According to DFT-HSE06, Cu on the Si site (CuSi) in zinc-blende SiC (3C polytype, charge +1, spin 1, about C3v symmetry, nucleus: Si with 4 C at 1.88 to 1.89 Å, 3.06 Å from the atom with the most spin, mean of 3 alike) has an atomic spin population (Voronoi partitioning) of 0.002 electrons, a l = 0 projected spin population in the atom's PAW sphere of -0.002 electrons, an integrated p spin density inside the atomic PAW sphere of -0.005 electrons and an atomic d spin population ρ$_{d}$ (PAW sphere) of 0.006 electrons. At the r2SCAN on HSE06 geometries level, Se on Si's site next to interstitial Cl in diamond cubic Si (Fd-3m) (charge 0, spin 1/2, about Cs symmetry, nucleus: Si with 3 Si at 2.33 to 2.36 Å and 1 Se at 2.46 Å, with the most spin, mean of 2 alike) (remark: probably depends on the cell's size; sensitive to the k-mesh) shows an atomic spin population (Voronoi partitioning) of 0.063 electrons. At the DD-PBE0 on HSE06 geometries level, S on O's site next to a vacancy of O in monoclinic HfO2 (P21/c) (charge -1, spin 1/2, on the O site with 3 Hf at a mean 2.08 Å and the O site with 3 Hf at a mean 2.08 Å, about C1 symmetry, nucleus: Hf with 7 O at 2.05 to 2.24 Å, 3.49 Å from the atom with the most spin) (remark: this charge is never the stable one) shows an atomic spin population (Voronoi partitioning) of 0.011 electrons. At the DFT-HSE06 level, a F–P defect pair (FO–PSi) in Si$_{2}$N$_{2}$O (Cmc2$_{1}$) (charge -1, spin 1/2, about C1 symmetry, nucleus: Si with 1 O at 1.64 Å and 3 N at 1.66 to 1.76 Å, 3.42 Å from the atom with the most spin, mean of 2 alike) (remark: this charge is never the stable one) shows an atomic spin population (Voronoi partitioning) of 0.018 electrons, a l = 0 projected spin population in the atom's PAW sphere of 0.003 electrons, an integrated p spin density inside the atomic PAW sphere of 0.007 electrons and an atomic d spin population ρ$_{d}$ (PAW sphere) of 0.004 electrons.